Computed values

r2SCAN+rVV10 predicts that HCl on Ge(111) whose top Ge atoms each carry one H (coverage 0.80 per nm², intact) has a minimum nonbonded H(ads)···H(surf) distance of 1.80 Å and a largest Cl-H bond length change upon adsorption of 0.012 Å.

r²SCAN predicts that Pt13In9 (C2/m, monoclinic) (r2SCAN structure, axes b < c < a) has a vF (Fermi-surface average) of 5.33 ×10⁵ m/s.

transition-state theory on ωB97M-V//r2SCAN+rVV10 predicts that (dimethylamino)trimethylsilane adsorbed on Si0.5Ge0.5(100), with OH on each dimer's Si and H on its Ge, on alternate sides of the row (1.22 nm² cell, gas at 10 Pa) (remark: not checked against measurements; one random arrangement of the alloy) has a log10 θeq of the intact molecule at 250 °C, neglecting reactions of -6.6.

GGA-PBEsol predicts that the band of the O-H stretch of weakly hydrogen-bonded OH bonded to Si (one mode per cell) at the reacting site before the step O-H* + InMe3 → O-InMe2* + CH4 on low-cristobalite SiO2(101) (single-silanol coverage: 4.9 nm⁻²) (1.6 nm² cell) (remark: not checked against measurements) has an infrared band strength per cell for out-of-plane polarisation of 15 km/mol.